Computed values

Calculations on Ba2BiNbO6 (space group C2/m) (+1.6% uniaxial strain along [001], other dimensions held) with DFT-PBEsol (remark: without LO-TO splitting) yield a highest zone-center phonon frequency of 722 cm-1.

With EAM (force field), we obtain for Ta3ZrW2 (space group P4/mmm) (+1% uniaxial strain along [001]) (remark: without LO-TO splitting) a highest zone-center phonon frequency of 187 cm-1.

With DFT-PBEsol, we obtain for Cd3SSe2 (space group P3m1) (remark: without LO-TO splitting) a highest zone-center phonon frequency of 286 cm-1.

With PET-MAD-S 1.6+D3(BJ) (machine-learned potential), we obtain for SbInF6 (space group R-3) (remark: without LO-TO splitting) a highest zone-center phonon frequency of 533 cm-1.

With DFT-r2SCAN, we obtain for Na2In2TeSe3 (space group C2) (remark: without LO-TO splitting) a highest zone-center phonon frequency of 211 cm-1.

Calculations on B3PAsSb (space group Cm) with DFT-r2SCAN (remark: without LO-TO splitting) yield a highest zone-center phonon frequency of 763 cm-1.

With r2SCAN+D3(BJ), we obtain for montroydite (HgO) (space group Pnma) (+2.25% shear strain between [100] and [001]) (remark: without LO-TO splitting) a highest zone-center phonon frequency of 593 cm-1.

With DFT-r2SCAN, we obtain for NaLi2AgI4 (space group I-42m) (remark: without LO-TO splitting) a highest zone-center phonon frequency of 277 cm-1.